threefold-coordinated oxygen vacancy adjacent to Sc in HfO₂ at Δμ(O) = −1 eV
functional: hybrid DFT (HSE06)
first-electron trap depth: 1.73 eV
lattice relaxation energy for the first electron: 1.18 eV
effective correlation energy U_eff: 0.617 eV
E_b: 0.913 eV